second intermediate (Int2) for HF2⁻ attack on Si(NH2)3-NHBH2 (a cluster representing SiBN) leading to Si–N bond rupture in water, 3 further explicit waters, etchant at 1 mol/L, associative path; at this point: adduct
functional: ωB97M-V/SMD//B3LYP-D4
Si-N Wiberg bond order (bond to the leaving group): 0.59
intrinsic atomic orbital charge on the central Si: 1.74 e
intrinsic atomic orbital charge on the leaving N: -0.92 e
Si-F Wiberg bond order (new bond): 0.32

gas-phase dissociative electron attachment e⁻ + Rh(acac)(CO) → Rh(CO) + acac⁻, acac: acetylacetonato
functional: B2GP-PLYP-D3(BJ)//ωB97X-D3(BJ)
remark: not checked against measurements
thermochemical threshold energy at 0 K: 0.69 eV